Formula, Space group, Method, Result, lab value
BaThSb2Se2, Pm, PBEsol, magnetic moment 0.00 Bohr magnetons per atom, -
ZnSr2P2, Pmmn, r2SCAN, crystal density 3.98 g cm⁻³; energy relative to competing phases -57 meV/atom; cohesive energy 3.48 eV per atom, -
dicalcium aluminate, Ima2, r2SCAN, ΔE_f -3.31 eV per atom, Ca2Al2O5 (phase not stated): formation enthalpy = -707 kcal/mol (298 K)
GaLiSi2N4, Pc, HSE06, calculated direct band gap 5.58 eV, -
HfVH3, P4/nmm, r2SCAN, mean atomic volume 8.3 Å3/atom, -
Zr2CeN4, R-3m, r2SCAN, ε_∞ 10.48; min. optical phonon freq. 95 cm⁻¹; highest optical phonon frequency for q → 0 including the nonanalytic term 691 cm⁻¹; highest principal index of refraction 3.29; largest principal Born effective charge of Zr 5.20 e, -
Rh3ZrC, Pm-3m, PBE, ΔE_f -0.32 eV per atom, -
RbHClF, Cm, GW (G0W0 from r2SCAN), calculated electronic band gap 9.02 eV, -
BiAlB2O6, C2, "HSE06, of the electrons alone, at long wavelengths", RI 1.656; birefringence 0.131, -
AlPdLiSi, F-43m, PBE, ΔE_f -0.44 eV per atom, -
SnIn3PSe3, P3m1, r2SCAN with independent particles and HSE06's gap, difference in optical absorption threshold between polarizations 1.06 eV, -
cesium oxotetrafluorovanadate(V), P4, r2SCAN+rVV10, calculated electronic band gap 3.77 eV, -